formula & symmetry & case & method & surface energy [J/m²] \\
\hline
YScN$_2$ (001) & I4$_1$/amd, tetragonal & 7.0 Å film & DFT-LDA & 1.3 \\